Simulation summary

Within r2SCAN+SOC, Nb8AlGaGe2 in P422 is found to have a N(E) within ~0.4 eV of E$_F$ of 0.671 states/eV per atom. Within SCAN+rVV10, Cr$_2$MoRu in R-3m (at the lattice parameters of Cr$_2$MoFe) is found to have a N(E) within ~0.4 eV of E$_F$ of 1.254 states/eV per atom.